Within PET-MAD-S 1.6 (machine-learned potential), CdZn<sub>4</sub>S<sub>4</sub>Se (R3m, #160) is found to have a volume of 21.3 Å^3/atom.

A 2D sheet of SnGeO<sub>4</sub> was studied in PBE, where its conduction band minimum below the vacuum level equals 5.84 eV.

A neutral H interstitial in w-BN (P63mc) (under +2.4% of biaxial strain in the (0001) plane, 48-atom cell, B-rich) was studied in PBE, where its defect formation energy equals 4.37 eV.

Within PBEsol, MoSi2-type AlAu<sub>2</sub> (I4/mmm, #139) is found to have a volume of 16.3 Å^3/atom.

Zn substituting for Ga (site 2 of 2) in YScGa4N6 (Cm) (8.33% Zn) was studied in HSE06, where its computed largest E<sub>g</sub> near the Fermi energy equals 3.196 eV, its computed HOMO-LUMO gap equals 0.321 eV, its total spin moment per cell equals 1 μ_B and its maximum atom-resolved spin moment equals 0.288 μ_B.

the MgZr (11-20) surface (R-3m, #166) (slab thickness = 10.6 Å) was studied in r2SCAN+rVV10, where its WF equals 3.47 eV.

the Zn<sub>2</sub>PI (11-20) surface (P3m1, #156) (slab thickness = 8.1 Å) was studied in PBEsol, where its computed E<sub>gap</sub> equals 1.89 eV.

Copper incorporated on the gold sublattice in yuanjiangite (AuSn) (x_Cu = 25%) was studied in LDA, where its DOS near E<sub>F</sub> (about ±0.4 eV) equals 0.338 states/eV per atom.